Calculated properties

Compound, Space group, System, Method, Remark, Result
InGaZnO4, P2/m, "Tc on Ga's site, Ga and Zn ordered in rows, charge +2, spin 1, about Cs symmetry, nucleus: In with 6 O at 2.13 to 2.26 Å, 3.67 Å from the atom with the most spin, mean of 2 alike", r2SCAN on HSE06 geometries, "the sign means little, as η is near 1", quadrupole coupling eQVzz/h of ¹¹⁵In 149 MHz
c-indium sesquioxide, -, "Fe_In center, charge +1, spin 2, on the In site with 6 O at a mean 2.19 Å, about C2 symmetry, nucleus: In with 6 O at 2.12 to 2.39 Å, 3.85 Å from the atom with the most spin, mean of 2 alike", DFT-HSE06, -, quadrupole coupling eQVzz/h of ¹¹⁵In 250 MHz; field-gradient asymmetry η 0.40; net spin on the atom (in its Voronoi cell) 0.003 electrons; net s spin on the atom (in its PAW sphere) 0.001 electrons; net p spin on the atom (in its PAW sphere) 0.002 electrons